First-principles data

adsorbed atomic Br on Al-terminated Al3Ti(110) was studied in detailed balance with unit sticking on RPBE//rev-vdW-DF2 (remark: the same calculation in rev-vdW-DF2 missed its lab check on binding energies), where its log10(k_des/s⁻¹) at 200 °C equals -15.9, its log10(k_des/s⁻¹) at 300 °C equals -10.7 and its log10(k_des/s⁻¹) at 400 °C equals -7.1.

Ti on the Ga site in α-gallium mononitride (charge state +1, free-carrier scattering neglected, defect concentration 1 × 10²⁰ cm⁻³) was studied in r²SCAN + T-matrix and Boltzmann transport (remark: this method missed its lab check on dopants that give free carriers; the defect's scattering is probably a little low), where its average inverse phonon lifetime due to defects at 1 THz equals 0.028 ns⁻¹, its average inverse phonon lifetime due to defects at 1.5 THz equals 0.14 ns⁻¹, its average inverse phonon lifetime due to defects at 2 THz equals 0.43 ns⁻¹, its average inverse phonon lifetime due to defects at 3 THz equals 1.9 ns⁻¹, its average inverse phonon lifetime due to defects at 4 THz equals 5.0 ns⁻¹ and its average inverse phonon lifetime due to defects at 6 THz equals 26 ns⁻¹.

Within ωB97M-V/SMD//B3LYP-D4 with no outer waters, [Pb(H2O)6]²⁺(aq) + NH2OH(aq) ⇌ [Pb(NH2OH)(H2O)5]²⁺(aq) + H2O (ligand, in any protonation state: hydroxylamine) (remark: this method missed its lab check; the method's mean absolute error on like measurements is 8.1 log units) is found to have a base-10 logarithm of the binding constant K at 25 °C of 0.5 and a standard Gibbs free energy of reaction at 25 °C of -2.6 kJ mol⁻¹.

The reaction [C4H9S]* + AlMe2(OiPr) → Me* + [C4H9S]AlMe(OiPr)* (AlMe2(OiPr) = isopropoxodimethylaluminium) at a full inhibitor layer of butanethiol (bound by BuSH → C4H9S* + ½ H2; 5.7 per nm²), less one molecule per cell, on bare ruthenium(0001) (1.57 nm² of surface per supercell) was studied in optB88-vdW//r²SCAN+rVV10 (remark: not checked against measurements), where its final-state energy with products adsorbed, relative to reactants at infinite separation equals -1.06 eV.

Sc(cyclo[CCHCHCHCH]) adsorbed on Sc/Si-terminated ScSi(010) (axes c < a < b) was studied in r²SCAN+rVV10//rev-vdW-DF2 (remark: the same calculation in rev-vdW-DF2 missed its lab check; the program warned about an electronic state), where its formation energy referenced to solid Sc and gas-phase CH4 and H2 equals 5.30 eV.

Within transition-state theory on rev-vdW-DF2//r²SCAN+rVV10, the reaction [C6H13S]* + MoCl5 → Cl* + [C6H13S]MoCl4 at a full inhibitor layer of hexanethiol (bound by HexSH + OH* → C6H13S* + H2O; 4.5 per nm²), less one molecule per cell, on amorphous Al2O3 with 7.2 OH per nm² (1.11 nm² cell, gas at 10 Pa) (remark: not checked against measurements; a higher saddle may lie on the way; from a constrained structure, not a true saddle; one patch of a glass that a learned potential made; the products lie above the transition state; the slab has a lower form; the top may be a constrained point on the way into the layer; with estimated vibrations) is found to have an Arrhenius activation energy for reaction from the adsorbed state (400 °C) of 0.12 eV, a base-10 logarithm of the unimolecular rate constant from the adsorbed state in s⁻¹ at 400 °C of 9.4 and a decadic logarithm of the reaction probability per incident molecule at 400 °C of -2.9.

ZnCl(OAc) → ZnCl + OAc (gas phase) was studied in PBE0-D3(BJ)//ωB97X-D3(BJ) (remark: not checked against measurements), where its ΔE_diss(0 K) equals 4.13 eV.

Within RPBE, carbon [#227] (under uniaxial compression along [100], all other stress components relaxed) is found to have a compressive Cauchy stress at a compressive strain of 24% of 204.1 GPa, a compressive Cauchy stress at a compressive strain of 26% of 206.9 GPa, a compressive Cauchy stress at a compressive strain of 28% of 207.2 GPa and a compressive Cauchy stress at a compressive strain of 30% of 203.2 GPa.

Within r²SCAN+rVV10//rev-vdW-DF2, alpha-niobium hemicarbide [#62] (remark: not checked against measurements) is found to have a ΔE_f of -0.60 eV per atom. Measurements on Nb2C (phase not stated) find a formation enthalpy of -190 kJ/mol (298 K).

Within ωB97M-V/C-PCM//B3LYP-D4, the aqueous cleavage of the Ge-Ge bond of Ge(GeH3)(OH)2-GeH3 (a cluster model of germanium) by acid hydrolysis with H3O⁺ (extra explicit H2O: 3, etchant: 1 mol/L, pathway: direct, no adduct) (remark: this method missed its lab check; probably too high, as the hydronium must stay beside the bond; ωB97M-V's barriers for Ge and SiGe are far above those from measured etch rates) is found to have a ΔG‡ at 25 °C (maximum rise in G from the reactants or any prior minimum) of 186.9 kJ mol⁻¹ and a log10 of the Eyring rate constant per bond (s⁻¹) at 25 °C and 1 M etchant of -20.0.

ZrO2:Ti (6.25 cat%) in the monoclinic P21/c phase (film constrained in plane to the (001) net of the polar phase, biaxially strained by 0%, own lowest-energy orientation, alloy modeled by one Zr30Ti2O64 SQS) was studied in DFT (r2SCAN) (remark: not checked against measurements), where its total energy difference with respect to the Pca2_1 ferroelectric film equals -42.8 meV per formula unit.

SiH2CH3 adsorbed on Si-terminated HfSi(210) (axes b < c < a) was studied in r²SCAN+rVV10//rev-vdW-DF2 (remark: the same calculation in rev-vdW-DF2 missed its lab check), where its reaction energy to form it from the gases CH4, SiH4 and H2 equals -0.95 eV.

Ca/Ti co-substituted wurtzite AlN with cation-site fractions of 8.33% Ca and 8.33% Ti (fully relaxed Al40Ca4Ti4N48 supercell, one special quasi-random structure) was studied in r²SCAN+rVV10, where its longitudinal wave velocity along the c axis at constant electric displacement equals 9.92 km s⁻¹.

an isolated Al⁰–Zr⁰ atom pair (zero of energy at infinitely separated atoms, lowest electronic state obtained) was studied in scalar-relativistic PBE0 (remark: not checked against measurements), where its pair interaction energy at an interatomic distance of 1.1 Å equals 70.70 eV, its pair interaction energy at an interatomic distance of 1.2 Å equals 46.50 eV, its pair interaction energy at an interatomic distance of 1.3 Å equals 30.46 eV, its pair interaction energy at an interatomic distance of 1.4 Å equals 20.01 eV, its pair interaction energy at an interatomic distance of 1.5 Å equals 13.15 eV and its pair interaction energy at an interatomic distance of 1.6 Å equals 8.457 eV.

A Zn atom (bonded to 4 O; to 5 O without the defect; 2.42 Å from the defect) at interstitial H (charge -1; as a hydroxyl; nearest metals Zn at 2.4 Å, Zn at 2.4 Å, Zn at 2.5 Å, Ga at 2.8 Å and In at 3.0 Å) in amorphous In-Ga-Zn-O (In:Ga:Zn = 1:1:2) was studied in HSE06 on r²SCAN geometries (remark: such values missed their lab check; a learned potential made the glass; it may ionize in a larger cell; metals trap two of the electrons, and in HSE06 such forms are almost never as stable as charge +1), where its ⁶⁷Zn quadrupolar coupling constant C_Q equals 20.5 MHz.

Within DFT (r2SCAN), an O atom (bonded to 2 In, 1 Ga and 1 Zn; 2.74 Å from the defect) at interstitial H (charge -1; as H on metal; nearest metals In at 1.9 Å, In at 1.9 Å, Ga at 2.8 Å, Ga at 2.8 Å and Zn at 3.2 Å) in amorphous InGaZnO4 (a-InGaZnO4) (remark: such values missed their lab check; a learned potential made the glass; usually not the lowest form at this charge; includes a lasting rearrangement of the glass) is found to have a ¹⁷O QCC (C_Q) of -2.37 MHz and an electric field gradient asymmetry parameter of 0.17.